Calculated properties

PBE0-D3(BJ) predicts that gaseous V(NEtMe)4 has a V-N distance (centre to ligand) of 1.860 Å, an intrinsic atomic orbital charge on the central V of 1.28 e and a Bader charge on the central V of 1.95 e.
PBE0-D3(BJ) predicts that gaseous V(NMe2)4 has a V-N distance (centre to ligand) of 1.858 Å, an intrinsic atomic orbital charge on the central V of 1.29 e and a Bader charge on the central V of 1.95 e.
PBE0-D3(BJ) predicts that gaseous V(NtBu)Me3 has a V-N distance (centre to ligand) of 1.603 Å, a V-C distance (centre to ligand) of 2.014 Å, an intrinsic atomic orbital charge on the central V of 1.24 e and a Bader charge on the central V of 1.85 e.
ωB97X-D3(BJ) gives gaseous V(NMe2)2⁻ (quintet, anion of: bis(dimethylamido)vanadium) (remark: a ground state's spin is unsure) a V-N distance (center to ligand) of 1.989 Å and a N-V-N angle of 138 degrees.
PBE0-D3(BJ) predicts that gaseous [V(NEtMe)4]2 (remark: a ground state's spin is unsure) has a V-N distance (centre to ligand) of 1.862 Å, an intrinsic atomic orbital charge on the central V of 1.28 e, a Bader charge on the central V of 1.95 e and a distance between the two central atoms of 6.736 Å.